{"formula": "Sc5SiSe4S", "sg": "C2/m", "case": "-1% biaxial strain in the (001) plane", "xc": "PET-OMAD-S (machine-learned potential)", "volume [Å^3/atom]": 21}
{"formula": "Ag6PS6Sb", "sg": "R3, no. 146", "xc": "HSE06@PBE", "calculated lowest direct bandgap [eV]": 2.402}
{"formula": "LaMnSn2Ti", "sg": "I-4m2, no. 119", "xc": "DFT (r2SCAN)", "remark": "doubtful; without LO-TO splitting", "highest optical phonon frequency at Γ [cm-1]": 240}
{"formula": "Al2LaLi3", "sg": "P6/mmm, no. 191", "case": "+0.5% uniaxial strain parallel to [11-20]", "xc": "sX-LDA", "remark": "doubtful: the cells may differ in a second way, such as a distortion that only some of them made, so their differences needn't come from the stated change", "average DOS within approximately ±0.2 eV of the Fermi level [states/eV per atom]": 0.587}
{"formula": "PdPt2AgO6", "sg": "Cmmm", "case": "+2.4% biaxial strain in the (001) plane, other dimensions held", "xc": "DFT (PBEsol)", "reflectivity at 589 nm [%]": 44.00, "589 nm refractive index": 3.544, "absorption index k at 589 nm": 2.160, "193 nm refractive index": 1.557, "absorption index k at 193 nm": 1.365}
{"formula": "AsPdSr", "sg": "P-6m2, no. 187", "xc": "DFT (r2SCAN)", "volume [Å^3/atom]": 24}
{"formula": "C10H10F6IN2P", "sg": "C2/m, no. 12", "xc": "rVV10", "remark": "doubtful", "conduction-band effective mass [mₑ]": 2.61}
{"formula": "ordered Mg0.5Hg0.5SnAs2", "sg": "I-4, no. 82", "xc": "WC", "C44 [GPa]": 28.88, "polycrystalline Poisson's ratio ν (Hill average)": 0.327, "polycrystalline longitudinal sound velocity [km/s]": 3.795, "polycrystalline transverse sound velocity [km/s]": 1.924, "Debye temperature Θ_D from the average sound velocity [K]": 210.2}